Q: What does HSE06 give for N on C's site with added H near the interface of nitrided SiO2 on the polar faces of 4H-SiC (1.4 Å into the 4H-SiC from interface 1, the Si face, (0001), of 4H-SiC against nitrided SiO2) (remark: one site in one model; its depth differs with its charge; not checked against measurements)?
A: The E<sub>bind</sub>(H) w.r.t. H_i 4.9 Å into 4H-SiC, positive if bound, E<sub>F</sub> at VBM(4H-SiC) is 1.55 eV and the ΔE<sub>b</sub> (positive if bound) with respect to H_i 4.9 Å deep in the 4H-SiC, E<sub>F</sub> at midgap(4H-SiC) is 1.55 eV.